First-principles data

| compound | symmetry | system | theory | calculated E_gap [eV] |
|---|---|---|---|---|
| Y2Sc3Al2N7 | R3m | +0.5% biaxial strain parallel to (0001) | DFT-PBEsol | 0.00 |